Calculations on Y-doped wurtzite GaN with Y on 16.7% of cation sites ((0001)-oriented film at -1% epitaxial strain, biaxial, one Ga40Y8N48 special quasirandom structure, uniform switching through the hexagonal layered (h-BN-type) phase) with r²SCAN (remark: not checked against measurements) yield a polarization reversal barrier of 478.3 meV per formula unit and an end-point energy difference of the switching path (final minus initial) at fixed dopant arrangement of 3.7 meV per formula unit.
With r²SCAN+rVV10, we obtain for polar orthorhombic (Pca21) HfO2 with Ce on 6.25% of the cation sites ((001) film, -3% biaxial strain, Hf30Ce2O64 SQS cell, homogeneous polarization switching via Pbcm with O crossing the cation planes) (remark: not checked against measurements) a polarization reversal barrier of 118.9 meV per formula unit, an end-point energy difference of the switching path (final minus initial) at fixed dopant arrangement of -0.2 meV per formula unit and a half of the polarisation reversal 2P_s along the c-axis of 68.2 μC/cm².